According to HSE06@PBE, a sheet of As4S3Se3 in Cm (1-layer) has an ionization potential (IP) of 5.64 eV.

According to HSE, the (110) surface of zinc-blende AlAs in F-43m (4.1 Å film) has an ionization potential (IP) of 6.14 eV. When AlAs (F-43m) is measured, the ionisation energy is 6 eV.